Computed values

HfV₃B₈ (P6/mmm, No. 191) was studied in PBEsol, where its softest optical mode frequency at q = 0 (negative if unstable) equals 135.7 cm-1, its phonon-limited in-plane resistivity ρab at 300 K equals 8.284 micro-ohm cm, its c-axis electron-phonon resistivity at 300 K equals 17.31 micro-ohm cm, its electron-phonon coupling strength λ equals 0.276 and its electron mean free path λ (300 K) equals 11.31 nm.